First-principles data

| formula | symmetry | theory | remark | enthalpy of formation [eV/atom] | experiment |
|---|---|---|---|---|---|
| WVSi2 | P-6m2 | DFT-HSE06 | doubtful: it includes the strain energy of another functional's geometry | -0.2 | - |
| La$_{2}$GeCN$_{4}$F$_{2}$ | C2/m, #12 | SCAN | doubtful: it includes the strain energy of another functional's geometry | -1.6 | - |
| Mg$_{2}$HgN$_{2}$ | I4/mmm, #139 | DFT-PBEsol | - | -0.4 | - |
| Rb2NaAlF6 | P-3m1 | revTPSS | doubtful: it includes the strain energy of another functional's geometry | -3.1 | - |
| In4Bi3SbS12 | Pm | DFT-r2SCAN | - | -0.6 | - |
| NiCu$_{2}$Zn | P4/mmm, #123 | PET-OMat-S (machine-learned potential) | - | -0.1 | - |
| WOCl4 | P-1 | r²SCAN+D3(BJ) | - | -1.4 | WOCl4 (I4): formation enthalpy = -671.11 kJ/mol (single crystal, 298.15 K, solution calorimetry) |
| Ag$_{2}$HgGeSe$_{4}$ | I$\bar{4}$, #82 | DFT-r2SCAN | - | -0.3 | - |
| BaCaScTaO$_{6}$ | F$\bar{4}$3m, #216 | MACE-MPA-0 (machine-learned potential) | - | -3.3 | - |
| Al$_2$PdV | #123 | DFT (LDA) | - | -0.5 | - |
| Al$_{2}$B$_{5}$N$_{6}$P | R3m, #160 | DFT-PBEsol | - | -0.8 | - |
| LaAuMgSb2 | P3m1 | DFT-HSE06 | - | -0.8 | - |
| BaLaF5 | C2/c | BEEF-vdW | - | -4.2 | - |
| ZrCuPdAl | F-43m | DFT (LDA) | - | -0.6 | - |
| LiF$_{3}$ | R$\bar{3}$m, #166 | PET-MAD-S 1.6 (machine-learned potential) | - | -1.3 | - |
| Cs3NaTe | Pm-3m | DFT-PBEsol | - | -0.5 | - |
| MgCd3O4 | Cmmm | WC | - | -1.6 | - |
| Nb$_{2}$W$_{3}$C$_{2}$N$_{3}$ | P$\bar{6}$m2, #187 | DFT-HSE06 | - | -0.5 | - |
| GaAlB$_{2}$P$_{4}$ | Pm, #6 | r²SCAN+SOC | - | -0.3 | - |
| monoclinic RbCN | Cc | PET-OMat-S (machine-learned potential) | - | -0.3 | RbCN (Fm-3m): formation enthalpy = -117 kJ/mol (298.15 K) |
| AlNbO$_{4}$ | F$\bar{4}$3m, #216 | SCAN | doubtful: it includes the strain energy of another functional's geometry | -3.1 | - |
| In3Al2NAs4 | R3m | DFT (LDA) | doubtful: it includes the strain energy of another functional's geometry | -0.2 | - |
| Nb$_{6}$IrPd | I4/mmm, #139 | PET-OMat-S (machine-learned potential) | - | -0.2 | - |
| TaZrCGe | P$\bar{6}$m2, #187 | DFT-HSE06 | - | -0.8 | - |
| fluorite-type CrO$_{2}$ | Fm$\bar{3}$m, #225 | DFT-r2SCAN | - | -1.9 | CrO2 (P42/mnm): formation enthalpy = -598 kJ/mol (298 K) |
| Mg$_{3}$Hg$_{3}$Se$_{2}$S$_{4}$ | Cm, #8 | OFR2 | doubtful: it includes the strain energy of another functional's geometry | -0.8 | - |
| CsBeP | P4/nmm, #129 | PET-OMat-S+D3(BJ) (machine-learned potential) | - | -0.4 | - |
| YTiO | P4/nmm | DFT-r2SCAN | - | -2.1 | - |
| ordered Mg$_{0.6}$Hg$_{0.4}$Te | R3m, #160 | DFT-PBEsol | - | -0.5 | - |
| MgPd$_{2}$Cu | P4/mmm, #123 | OFR2 | - | -0.4 | - |
| KScO2 | R3m | WC | doubtful: it includes the strain energy of another functional's geometry | -2.8 | - |
| Hf$_{4}$SnC$_{2}$Se | P$\bar{6}$m2, #187 | DFT-PBEsol | - | -1.0 | - |